Within scalar-relativistic r²SCAN, a free pair of neutral yttrium and iridium atoms (sign convention: + for a positive Ir end, state: lowest found) is found to have a μ(R = 0.8 Å) of -2.89 D, a μ(R = 0.9 Å) of -3.56 D, a μ(R = 1 Å) of -3.89 D, a μ(R = 1.1 Å) of -4.32 D, a μ(R = 1.2 Å) of -4.64 D and a μ(R = 1.3 Å) of -4.78 D. the (110) TB in C54 TiSi₂ (cell setting with a < b < c) was studied in PBEsol + Landauer transport (remark: the same calculation in r2SCAN missed its lab check on pure metals' clean boundaries; a lower structure may exist), where its specific resistance (resistance × area) equals 1.80 fΩ m², its mean electron reflection probability equals 54.0 % and its area-normalised Landauer conductance, G/A equals 0.3008 ×10¹⁵ S/m². La₄B₄Cl₅ (C2/m) (crystal structure from r²SCAN, cell edges b, c, a in order of increasing length) was studied in HSE06 + Boltzmann transport with a constant relaxation time (remark: the same calculation in r2SCAN missed its lab check on Hall coefficients for a constant mean free path; may not be converged; so anisotropic that a polycrystal's value can lie far from the mean; numerically unsure, as it hardly conducts in one direction), where its orientationally averaged weak-field ordinary Hall coefficient at 295 K equals 57.2 ×10⁻¹⁰ m³/C. Within rev-vdW-DF2, atomic O adsorbed on Mo(110) precovered with 1.7 PhEt per nm² (1.75 nm² cell, PhEt: ethylbenzene) (remark: the search may have missed a lower arrangement of the layer) is found to have a q_Bader(ads) of -1.10 e, an adsorption-induced work function change of 0.01 eV and a highest harmonic vibrational frequency of the adsorbate of 478 cm⁻¹.